Ca₃Ga₂N₄ [I4₁/acd] by hybrid DFT (HSE06) => calculated electronic band gap 2.78 eV
MgCd₂P₂ [P3̄m1] by hybrid DFT (HSE06) => calculated electronic band gap 0.95 eV